Within PBE, a TiNbB2(010) slab (space group Amm2) (6.6 Å thick) is found to have a density of states within about 0.2 eV of the Fermi level of 0.778 states/eV per atom. Within PBE, Ru2FeSi (space group Fm-3m) is found to have a density of states within about 0.2 eV of the Fermi level of 0.638 states/eV per atom, a mean Fermi velocity of 3.369 10⁵ m/s, a spin polarisation near the Fermi level of 58.63 % and a largest spin moment on one atom of 2.996 μB. In the lab, Ru2FeSi (Fm-3m) shows an ordered moment of 3.7 μB (Heusler, L21/B2, for Fe, 4.2 K). AlB2N2P (space group Imm2) was studied in r2SCAN, where its density of states within about 0.2 eV of the Fermi level equals 0.091 states/eV per atom. Within PBE, a CsCl-type AuZn(110) slab (9.0 Å thick) is found to have a density of states within about 0.2 eV of the Fermi level of 0.252 states/eV per atom. The (010) surface of TaNb2CN2 (space group Imm2) (6.6 Å film) was studied in r2SCAN, where its density of states within about 0.2 eV of the Fermi level equals 0.488 states/eV per atom. an orthorhombic platinum silicide(100) slab (space group Pnma) (11.3 Å thick) was studied in PBEsol, where its density of states within about 0.2 eV of the Fermi level equals 0.288 states/eV per atom. hexagonal niobium disilicide was studied in RPBE, where its density of states within about 0.2 eV of the Fermi level equals 0.391 states/eV per atom. The (10-10) surface of PtFe (space group R-3m) (4.7 Å film) was studied in PBEsol, where its density of states within about 0.2 eV of the Fermi level equals 0.943 states/eV per atom, its spin polarisation near the Fermi level equals -56.10 % and its largest spin moment on one atom equals 2.966 μB. The (110) surface of Ti2HfCN2 (space group I4/mmm) (8.8 Å film) was studied in PW91, where its density of states within about 0.2 eV of the Fermi level equals 0.307 states/eV per atom. Within LDA, a Pd2Pt4Ge3(010) slab (space group Amm2) (5.8 Å thick) is found to have a density of states within about 0.2 eV of the Fermi level of 0.501 states/eV per atom. a CuAuSn(001) slab (space group I4/mmm) (12.8 Å thick) was studied in revPBE (remark: doubtful: the k-mesh, or the interpolation on it, may be too coarse), where its density of states within about 0.2 eV of the Fermi level equals 0.406 states/eV per atom. Within PBE, a slab model of the (10-10) surface of indium(III) phosphide (thickness ~10 Å, N replacing the outermost P atoms) (remark: doubtful) is found to have a density of states within about 0.2 eV of the Fermi level of 0.660 states/eV per atom. HfSnS2Se2 (space group P2/m) was studied in LDA (VWN), where its density of states within about 0.2 eV of the Fermi level equals 0.219 states/eV per atom. a LuScPCl(11-20) slab (space group R3m) (7.6 Å thick) was studied in PBEsol, where its density of states within about 0.2 eV of the Fermi level equals 0.562 states/eV per atom. Within PBEsol, a ZrTiGeSi3(100) slab (space group C2) (8.7 Å thick) is found to have a density of states within about 0.2 eV of the Fermi level of 0.473 states/eV per atom. a pyrite-type palladium diselenide(010) slab (9.4 Å thick) was studied in revPBE (remark: doubtful), where its density of states within about 0.2 eV of the Fermi level equals 0.473 states/eV per atom. a NiAs-type SnCu(10-10) slab (7.1 Å thick) was studied in r2SCAN (remark: doubtful), where its density of states within about 0.2 eV of the Fermi level equals 0.465 states/eV per atom. a Sr-122(101) slab (space group I4/mmm) (7.5 Å thick) was studied in PBE (remark: doubtful), where its density of states within about 0.2 eV of the Fermi level equals 0.901 states/eV per atom. a FeB-type titanium monosilicide(100) slab (space group Pnma) (6.5 Å thick) was studied in PBE+D2 (remark: doubtful), where its density of states within about 0.2 eV of the Fermi level equals 0.553 states/eV per atom. a Cu2Al3(10-11) slab (space group R-3m) (7.3 Å thick) was studied in r2SCAN+D3(BJ) (remark: doubtful), where its density of states within about 0.2 eV of the Fermi level equals 0.233 states/eV per atom. Ni2GeSi (space group Pmc21) was studied in LDA, where its density of states within about 0.2 eV of the Fermi level equals 0.286 states/eV per atom. TiIrSi2 (space group P21/m) was studied in PBEsol, where its density of states within about 0.2 eV of the Fermi level equals 0.538 states/eV per atom. a full-Heusler Ru2TiSn(110) slab (4.4 Å thick) was studied in PBEsol (remark: doubtful), where its density of states within about 0.2 eV of the Fermi level equals 0.889 states/eV per atom. Within PBE, a TaCrC2(11-20) slab (space group P-6m2) (3.6 Å thick) (remark: doubtful) is found to have a density of states within about 0.2 eV of the Fermi level of 1.065 states/eV per atom.